2H delafossite CuYO2; r²SCANh; calculated VBM–CBM gap: 3.8 eV; vs experiment: CuYO2 (phase not stated): optical gap 3.5 eV